With r²SCAN+rVV10, we obtain for the reaction C5HF6O2* + H2O → Hhfac + OH* at a full inhibitor layer of hexafluoroacetylacetone (enol) (bound by Hhfac → C5HO2F6* + ½ H2; 2.5 per nm²) on clean (0001) surface of ruthenium (1.57 nm² supercell) a d<sub>TS</sub>(F–Ru) of the bond cleaved in the reaction of 2.50 Å, a lower bound on ν<sub>imag</sub> of the transition state of 77 cm^-1 and a ΔE<sub>ZPE</sub> of the transition state with respect to the isolated reactants of 0.13 eV.